compound & space group & case & method & remark & result \\
\hline
Si(nPr)(OMe)3 adsorbed on Si(100)-(2×1), with one Cl on each dimer atom & - & intact molecule, surface coverage 0.42 nm^-2 & HSE06-D3//r2SCAN+rVV10 & not checked against measurements & adsorption energy (negative if bound) -0.54 eV \\
gas-phase reaction Ca(iPr-amd)2 → Ca(iPr-amd) + iPr-amd & - & iPr-amd: N,N'-diisopropylacetamidinato & a collision-limit estimate on r2SCAN-D4//PBE0-D3(BJ) & not checked against measurements & upper limit of log10 k∞ (k∞ in s⁻¹) at 200 °C -24.5; upper limit of log10 k∞ (k∞ in s⁻¹) at 300 °C -16.6; upper limit of log10 k∞ (k∞ in s⁻¹) at 400 °C -11.0 \\
amorphous oxide of Ga and Zn in the atomic ratio 5:1 & - & O atom (bonded to 3 Ga; 2.78 Å from the defect) at an O vacancy holding one H (charge -1; as H on metal; the missing O was bonded to 3 Ga; nearest metals Ga at 1.5 Å, Ga at 1.7 Å, Ga at 1.9 Å, Ga at 3.3 Å and Ga at 3.5 Å) & HSE06 on r2SCAN geometries & such values missed their lab check; a learned potential made the glass; metals trap two of the electrons, and in HSE06 such forms are almost never as stable as charge +1 & electric quadrupole coupling constant C_Q of the O-17 nucleus 5.15 MHz \\
amorphous HfO$_2$ with 6.7×10¹⁴ OH/cm² & - & reaction C3H9Si* + H2O → C3H10OSi + H* at a full inhibitor layer of hexamethyldisilazane (bound by SiMe3(NHSiMe3) + H* → SiC3H9* + SiC3H11N; 2.5 per nm²), 10 Pa gas pressure, 1.19 nm² cell & transition-state theory on r2SCAN+rVV10 & this method missed its lab check on layers' densities and losses; one patch of a glass that a learned potential made; with estimated vibrations & log10 of the net rate per site in s⁻¹ at 150 °C, ignoring competing reactions -13.1; log10 of the net rate per site in s⁻¹ at 250 °C, ignoring competing reactions -10.5; log10 of the net rate per site in s⁻¹ at 350 °C, ignoring competing reactions -8.8; log10 of the net rate per site in s⁻¹ at 450 °C, ignoring competing reactions -7.5 \\
Rb$_2$Au$_3$Tl & No. 51 & crystal structure from r²SCAN, cell edges a, b, c in order of increasing length & HSE06 hybrid DFT & - & ballistic conductance per unit area across the (111) plane 0.0872 ×10¹⁵ S/m² \\
BaAl$_2$Si$_2$ & No. 139 & r²SCAN geometry & LAK & - & Fermi velocity averaged over the Fermi surface 6.40 ×10⁵ m/s \\
wurtzite GaN with Sb on 4.17% of the cation sites & - & stress-free, one quasi-random Ga46Sb2N48 cell, single domain & HSE06 hybrid DFT & not checked against measurements & stress-form piezoelectric constant (e31) -0.35 C m⁻²; stress-form piezoelectric constant (e15) -0.26 C m⁻²; e$_{31}$,eff of a substrate-clamped thin film -0.44 C m⁻² \\
amorphous oxide of In and Zn in the atomic ratio 1:1 & - & O atom (bonded to 1 In and 3 Zn; 3.66 Å from the defect) at interstitial H (charge -1; as a hydroxyl; nearest metals Zn at 2.2 Å, Zn at 2.4 Å, In at 2.6 Å, In at 2.6 Å and In at 2.7 Å) & r2SCAN meta-GGA & not checked against measurements; a learned potential made the glass; metals trap two of the electrons, and in HSE06 such forms are almost never as stable as charge +1; includes a lasting rearrangement of the glass; without the cell's charged background, about 0.2 eV higher per unit of positive charge; with the core hole its sign may differ & O 1s XPS binding energy shift (initial-state approximation) referenced to the mean of all O sites in the defect-free film -0.01 eV; initial-state oxygen 1s core-electron binding energy minus that of the same atom without the defect -0.18 eV \\
the gas-phase dissociation RhI2⁺ (rearranged) → RhI + I⁺ & - & - & ωB97M-V//ωB97X-D3(BJ) & not checked against measurements; includes a large, rough spin-orbit shift & fragmentation energy at 0 K 3.48 eV \\
amorphous InGaZnO4 & - & O atom (bonded to 2 In and 1 Zn; 2.95 Å from the defect) at an O vacancy holding one H (charge -1; as H on metal; the missing O was bonded to 1 In, 2 Ga and 1 Zn; nearest metals Zn at 1.8 Å, Ga at 2.2 Å, Ga at 2.4 Å, In at 2.5 Å and Ga at 2.9 Å) & r2SCAN meta-GGA & such values missed their lab check; a learned potential made the glass; it may ionize in a larger cell; metals trap two of the electrons, and in HSE06 such forms are almost never as stable as charge +1; includes a lasting rearrangement of the glass & electric quadrupole coupling constant C_Q of the O-17 nucleus 5.32 MHz; EFG asymmetry parameter η 0.56 \\
the aqueous cleavage of the Ge-N bond of Ge(OH)3-NHGe(OH)3 (a cluster model of the oxidised surface of a nitride of Ge) by acid hydrolysis with H3O⁺ & - & 3 further explicit waters, etchant at 1 mol/L, associative path & ωB97M-V/C-PCM//B3LYP-D4 & this method missed its lab check; a lower path may exist & Δ‡G at 25 °C (greatest increase from the reactants or any preceding local minimum) 41.3 kJ mol⁻¹; log10 of the per-bond transition state theory rate in s⁻¹ at 25 °C in 1 M etchant 5.6 \\
interstitial O near the interface of amorphous SiO2 on amorphous InGaZnO4 (model 2) & - & 1.1 Å into the amorphous InGaZnO4 from interface 2, bonded to 2 In + 1 Zn at charge +2, bonded to 2 In + 1 Zn at charge -2, Fermi level at the VBM of amorphous InGaZnO4, against O2 molecules & r2SCAN meta-GGA & one site in one model; not converged with the cell's size; not checked against measurements & ΔH$_f$ (q = -1) 1.74 eV; ΔH$_f$ (q = -2) 2.21 eV \\
beryllium-doped wurtzite Zn$_{0.67}$Mg$_{0.33}$O (16.7% of cation sites) & - & zero external stress, random alloy modelled by one Zn$_{24}$Mg$_{16}$Be$_8$O$_{48}$ SQS & HSE06 hybrid DFT & not checked against measurements & longitudinal wave velocity along the c axis at constant electric displacement 7.22 km s⁻¹ \\
clean Ti(0001) slab & - & etch step NF3(g) → 3 F (each on 3 Ti) + N (on 3 Ti) (NF3 breaking its N-F bond), 1.19 nm^2 surface supercell & rev-vdW-DF2//r2SCAN+rVV10 & not checked against measurements; its electronic state is in doubt; r2SCAN+rVV10's magnetism here may be an artefact & pre-reaction adsorption energy, negative for a bound state -0.32 eV; energy of reaction, separated reactants to product -17.28 eV \\
atomic Nb adlayer on Si-terminated NbSi$_2$(10$\bar{1}$2) & - & cell cross-section 1.53 nm^2 & rev-vdW-DF2 & not checked against measurements & E$_f$ per adsorbate at 0.7 nm⁻² (average, referenced to bulk Nb) 0.34 eV \\
Si–N bond-breaking reaction of Si(OH)$_3$-NHSiH$_3$ (a cluster representing silicon nitride) with HF and H$_3$PO$_4$ in water & - & extra explicit H2O: 3, etchant: 1 mol/L, preassociated, mechanism: associative & PBE0-D3(BJ)/SMD//B3LYP-D4 & this method missed its lab check; the change with temperature is unreliable; ωB97M-V's Si-N barriers are far below those from measured etch rates & log10 of the per-bond transition state theory rate in s⁻¹ at 80 °C with 1 M preformed etchant complex 4.7; log10 of the per-bond transition state theory rate in s⁻¹ at 160 °C with 1 M preformed etchant complex 4.2 \\
α-cristobalite SiO$_2$(101) surface with 4.9 single silanol groups per nm² & - & C atom (bonded to 3 H and C; one of 8 alike) of intact adsorbed Hf(OiPr)4, at a coverage of 0.61/nm² & PBEsol ΔSCF on r2SCAN+rVV10 geometries & its lab check passed, but had no case like this; at best metastable, as a reacted form is lower & C 1s BE (vs. E$_{vac}$ of the adsorbate-free surface, one-point calibration to experiment) 289.96 eV \\
tetragonal P42/nmc ZrO$_2$ with Ba substituting 6.25% of the cation sites and charge-compensating vacancies on 3.12% of the O sites & - & Zr$_{30}$Ba$_2$O$_{62}$ SQS supercell, one configuration, matched to the polar phase's (001) plane at 0% biaxial strain, own lowest-energy orientation & r2SCAN+rVV10 & the tetragonal cell is distorted, and is tetragonal only on average & volume per cation 34.77 Å3; average in-plane normal stress, (σ$_1$ + σ$_2$)/2, tension positive 3.4 GPa \\
AlN(0001) with 75% of the surface Al atoms terminated by NH$_2$ and 25% by NH$_3$, after replacement of 3.0 NH$_2$/nm² with F & - & 1.00 nm^2 surface supercell & r2SCAN+rVV10 & from a provisional projection; the polar slab has an unscreened field & mean ICOHP of the intact Al–N back bonds before modification, for surface Al bonded to 1 F of the added atoms -5.56 eV; bond-averaged ICOHP for intact back bonds from surface Al with 1 added F to neighboring N, after modification -5.73 eV \\
aqueous conversion of [Ga(C2H8N2)(H2O)4]³⁺ (octahedral, singlet, ligand bound by 2 amine N) to [Ga(C2H9N2)(OH)(H2O)4]³⁺ (octahedral, singlet, ligand bound by 1 amine N, protonated at amine N) & - & balanced by liquid water; ligand, in any protonation state: ethylenediamine & r2SCAN-D4/SMD//B3LYP-D4 with no outer waters & not checked against measurements & Gibbs energy change under standard-state conditions at 25 °C 3.0 kJ mol⁻¹ \\
the aqueous cleavage of the Si-O bond of Si(OSiH3)(OH)2-OSiH3 (a cluster model of SiO2) by two HF & - & 3 further explicit waters, etchant at 1 mol/L, its parts already together, associative path & PBE0-D3(BJ)/SMD//B3LYP-D4 & this method missed its lab check; the change with temperature is unreliable & log10 of the per-bond transition state theory rate in s⁻¹ at 80 °C with 1 M preformed etchant complex 1.4 \\
an O vacancy near the interface of HfO2/SiO2 on Si(001) & - & 2.6 Å into the amorphous SiO2 from interface 1, the upper (001) face of Si against SiO2, total charge 0, reaction: among the atoms of Si-Si + HF, a step that breaks F-H and forms Hf-O, O-Hf, Si-H and Si-F & RPBE + transition-state theory with a kT/h prefactor & one path at one site in one model; a more direct path may be much lower; the reactants have a lower arrangement; not checked against measurements & log₁₀ of the forward reaction rate (s⁻¹) including zero-point energy at 125 °C 6.5; log₁₀ of the forward reaction rate (s⁻¹) including zero-point energy at 400 °C 9.3 \\
wz-GaN with Si and compensating vacancies on 18.8% and 6.25% of the cation lattice sites, respectively & - & zero stress, single Ga$_{36}$Si$_9$N$_{48}$ SQS, monodomain state & r2SCAN+rVV10 & this method missed its lab check & piezoelectric coefficient d$_{33}$ 2.9 pm/V; piezoelectric coefficient d$_{31}$ -1.5 pm/V; piezoelectric coefficient d$_{15}$ -3.2 pm/V; d$_{33,f}$ with in-plane substrate clamping, along c 2.20 pm/V \\
the reaction Ti(C6H6)* → Ti(cyclo[CCHCHCHCHCH])* + H* on Si-terminated C54-TiSi2(111) & - & - & harmonic transition-state theory on rev-vdW-DF2 & this method missed its lab check on barriers; the barrier may be too low, as DFT didn't follow the whole path & log10 k$_{fwd}$ (s⁻¹) at 200 °C -5.6; log10 k$_{fwd}$ (s⁻¹) at 300 °C -2.5; log10 k$_{fwd}$ (s⁻¹) at 400 °C -0.3; log10(k$_{rev}$/s⁻¹) at 300 °C, per site at unit coverages 1.6 \\